YCoC2 in Amm2 by DFT-r2SCAN -> mass density 5.98 g/cm³, formation energy ΔE_cp relative to the most competing phases 5 meV/atom, energy of cohesion 6.40 eV per atom, density of states at the Fermi energy 0.35 per eV per atom
In3PdMg in No. 12 by r2SCAN+rVV10 -> mass density 7.09 g/cm³, formation energy ΔE_cp relative to the most competing phases 66 meV/atom, energy of cohesion 3.13 eV per atom, density of states at the Fermi energy 0.33 per eV per atom
Ti2Pr2O5S2 in No. 139 by DFT-r2SCAN -> mass density 4.96 g/cm³, formation energy ΔE_cp relative to the most competing phases -17 meV/atom
Li4Ge5O12 in No. 2 by DFT-r2SCAN -> mass density 4.66 g/cm³, formation energy ΔE_cp relative to the most competing phases 1 meV/atom, energy of cohesion 4.84 eV per atom
tetradymite-type Sb2Te2Se by r2SCAN+D4 -> mass density 5.70 g/cm³, formation energy ΔE_cp relative to the most competing phases 19 meV/atom
Zn8Hg16OSe24 in No. 1, non-spin-polarized by r2SCAN+rVV10 -> mass density 7.32 g/cm³, energy of cohesion 2.31 eV per atom
CuSc3O in No. 63 by DFT-r2SCAN -> mass density 4.44 g/cm³, formation energy ΔE_cp relative to the most competing phases 60 meV/atom, energy of cohesion 5.18 eV per atom, density of states at the Fermi energy 0.93 per eV per atom
Li2Ti4O8H in No. 7 by DFT-r2SCAN -> mass density 3.65 g/cm³, energy of cohesion 5.92 eV per atom
OsBaRb2O6 in No. 148 by DFT-r2SCAN -> mass density 5.60 g/cm³, formation energy ΔE_cp relative to the most competing phases 4 meV/atom, energy of cohesion 4.66 eV per atom
BaN6 in No. 11 by DFT-r2SCAN -> mass density 3.23 g/cm³, formation energy ΔE_cp relative to the most competing phases 65 meV/atom, energy of cohesion 4.63 eV per atom; vs measured: density = 3.22 g/cm³
Ru2PuSi2 in No. 139 by DFT-r2SCAN -> mass density 9.89 g/cm³, formation energy ΔE_cp relative to the most competing phases -138 meV/atom, energy of cohesion 5.87 eV per atom, density of states at the Fermi energy 0.45 per eV per atom
CrZr5Sb2 in No. 140 by DFT-r2SCAN -> mass density 7.19 g/cm³, formation energy ΔE_cp relative to the most competing phases 33 meV/atom, energy of cohesion 5.15 eV per atom, density of states at the Fermi energy 0.75 per eV per atom
Hg2GeSiAs4 in I-4 by r2SCAN+rVV10 -> mass density 6.82 g/cm³, formation energy ΔE_cp relative to the most competing phases 47 meV/atom, energy of cohesion 2.84 eV per atom
Al2MnSi in No. 194 by DFT-r2SCAN -> mass density 4.17 g/cm³, formation energy ΔE_cp relative to the most competing phases 58 meV/atom, energy of cohesion 3.96 eV per atom, density of states at the Fermi energy 0.30 per eV per atom
Sn2Hf5 in No. 63 by DFT-r2SCAN -> mass density 11.96 g/cm³, formation energy ΔE_cp relative to the most competing phases 39 meV/atom, energy of cohesion 5.77 eV per atom, density of states at the Fermi energy 0.55 per eV per atom
CuLa3N3 in No. 123 by DFT-r2SCAN -> mass density 6.99 g/cm³, formation energy ΔE_cp relative to the most competing phases 29 meV/atom, energy of cohesion 5.58 eV per atom, density of states at the Fermi energy 0.20 per eV per atom